DFT results

r2SCAN run on GaBiCa2O6 (P21/c) finished: E_form = -2.21 eV atom⁻¹
r2SCAN run on AgCu3 (P4/nmm) finished: E_form = 0.06 eV atom⁻¹
r2SCAN+rVV10 run on RbYSnS3 (Pnma) finished: E_form = -1.59 eV atom⁻¹
r2SCAN run on CdKRbO2 (I4mm) finished: E_form = -1.21 eV atom⁻¹
r2SCAN run on AuNi4S8 (F-43m) finished: E_form = -0.29 eV atom⁻¹
r2SCAN+rVV10 run on Tl5NaCl6 (C2/m) finished: E_form = -1.33 eV atom⁻¹
r2SCAN run on KO4H4F (Pbca) finished: E_form = -1.03 eV atom⁻¹
r2SCAN+U+rVV10 run on VTl2Cl6 (I4/mmm) finished: E_form = -1.28 eV atom⁻¹
r2SCAN+rVV10 run on BiRbP2S6 (P21) finished: E_form = -0.64 eV atom⁻¹
r2SCAN run on CrZrSi2 (Immm) finished: E_form = -0.57 eV atom⁻¹
r2SCAN run on LaCa14Ba (P4/mmm) finished: E_form = 0.03 eV atom⁻¹
r2SCAN run on monoclinic Na4P4O12·4H2O finished: E_form = -1.89 eV atom⁻¹; vs lab value: formation enthalpy = -1536.8 kJ/mol for NaH2PO4 (298 K)
r2SCAN+U+rVV10 run on MnBaTlBr5 (C2/c) finished: E_form = -1.55 eV atom⁻¹
r2SCAN run on Ra2CeOsO6 (Fm-3m) finished: E_form = -2.66 eV atom⁻¹
r2SCAN run on Tm2HoNa3S6 (C2/m) finished: E_form = -2.15 eV atom⁻¹
r2SCAN run on PdBiAs (P213) finished: E_form = -0.24 eV atom⁻¹
r2SCAN run on ZrAl5 (Cmmm) finished: E_form = -0.26 eV atom⁻¹
r2SCAN run on Ga2AuPd7 (I4/mmm) finished: E_form = -0.36 eV atom⁻¹
r2SCAN run on Ru2Pr2O7 (Fd-3m) finished: E_form = -2.31 eV atom⁻¹
r2SCAN+rVV10 run on Bi2Ac3Te (Immm) finished: E_form = -1.48 eV atom⁻¹
r2SCAN run on AlGaAu5 (Imma) finished: E_form = -0.15 eV atom⁻¹
r2SCAN run on Sr4MgGa3 (Pmm2) finished: E_form = -0.34 eV atom⁻¹
r2SCAN+U run on NiZnAgF6 (C2/c) finished: E_form = -2.05 eV atom⁻¹
r2SCAN run on InCuIrNb (F-43m) finished: E_form = -0.27 eV atom⁻¹